Calculated properties

formula, space group, system, method, remark, result, observed
Cs2La2SSe3, P3m1, -0.75% biaxial strain in the (0001) plane, DFT-r2SCAN, -, ε(0) 11.8, -
ordered CuGa0.5In1.5, P-4m2, -, GAM, -, average volume per atom 21.9 Å³ per atom, -
WAl3, P4/mmm, -, AM05, doubtful, mean density of states in a window of roughly ±0.2 eV centred on EF 0.509 states/eV per atom; Fermi-surface average of vF 5.727 10⁵ m/s, -
Ru3Pt, Pm-3m, -, DFT-PBEsol, -, polycrystalline transverse sound velocity 3.721 km s⁻¹; θD^el 513.4 K, -
AgMnInS3, P1, "+2% biaxial strain in (001), no Poisson relaxation", DFT-r2SCAN, -, net magnetization 0.00 μB/atom, -
VMo, Pm-3m, 1/1 SL, HISS, -, average volume per atom 14.0 Å³ per atom, -
MgSc2Zr, P4mm, -, DFT-r2SCAN, -, bulk resistivity at room temperature 53.1 μΩ·cm, -
GaPSiTe, P3m1, -, PBEsol+D3(BJ), doubtful: it relaxed to a cell whose proportions differ from the given one's by over 8%, min. optical phonon freq. at Γ (imag. as negative) 69.67 cm⁻¹, -
AlSn3C3N, Pm, -, DFT-PBEsol, -, hole conductivity effective mass (directional harmonic mean) 0.319 m₀; VRH shear modulus G 89.41 GPa; modulus of elasticity (Hill average) 222.5 GPa; νH 0.244; Vickers hardness (empirical model) 13.50 GPa, -
NiCu4, I4/m, "+2.4% biaxial strain in (001), no Poisson relaxation", DFT-r2SCAN, without LO-TO splitting, highest optical phonon frequency at Γ 220 cm⁻¹, -
HfTiNbZn, P4mm, -, DFT-PBEsol, -, mean density of states in a window of roughly ±0.2 eV centred on EF 1.125 states/eV per atom; Fermi-surface average of vF 3.217 10⁵ m/s; VRH shear modulus G 30.64 GPa; modulus of elasticity (Hill average) 84.92 GPa; stiffness matrix element C11 150.2 GPa; stiffness matrix element C12 140.3 GPa, -
Mg3Sc4Ru, P4/mmm, -, optB88-vdW, -, mean density of states in a window of roughly ±0.2 eV centred on EF 0.840 states/eV per atom, -
Hg2Ge2Sb3As, C2, -, DFT-r2SCAN, -, ΔHf 0.06 eV per atom, -
MgB2GeN4, I-42m, "+2.4% uniaxial strain along [100], other dimensions held", DFT-PBEsol, -, min. optical phonon freq. at Γ (imag. as negative) 306.3 cm⁻¹; average ε∞ 5.454; direction-averaged n(0) 2.335, -
Ag2CdZn3Ga2S8, P1, -, DFT-HSE06, -, calculated energy gap 2.70 eV, -
In3AlAs2Sb2, P3m1, +2% strain applied along the [0001] axis, DFT-HSE06, -, calculated energy gap 0.00 eV, -
In3AlP2N2, Pmm2, -, DFT-r2SCAN, doubtful: the gap is so narrow that the bands may be crossed or inverted, calculated energy gap 0.05 eV, -
ZrSi2C3, Imm2, -3.6% equibiaxial strain in (100), DFT-HSE06, -, "calculated direct gap Eg,dir 0.844 eV; E_strain 49.19 meV/atom; mean biaxial stress (tension positive) -18.69 GPa", -
SrCaSn4Se6, C2/m, -, PET-OMAD-S (machine-learned potential), -, VRH shear modulus G 24.18 GPa; modulus of elasticity (Hill average) 61.72 GPa; highest Γ-point phonon frequency of the simulation cell 191.9 cm⁻¹; energy relative to the composition-weighted average of CaSn2Se3 and SrSn2Se3 in their Immm forms -0.942 meV/atom; νH 0.276; longitudinal sound speed in the polycrystalline material 3.767 km s⁻¹, -
BP, P-6m2, -, DFT (LDA), -, calculated energy gap 0.51 eV, BP (F-43m): band gap 2.0 eV (298 K)
Ga2AlBP4, I-42m, -, r2SCAN+D3(BJ), -, ε(0) 10.7, -
LuYTl2Te3S, Pm, -, DFT-r2SCAN, -, calculated energy gap 1.22 eV, -
Sc2GaN3, I4/mmm, -, ωB97X, -, "calculated direct gap Eg,dir 6.410 eV", -
MgGa2SiN4, I-42m, -, DFT-HSE06, -, calculated energy gap 4.21 eV, -